At the GGA-PBEsol level, the (010) surface of Pt6Ge3Si [Amm2, orthorhombic] (film thickness 7.0 Å) shows a work function φ of 4.93 eV.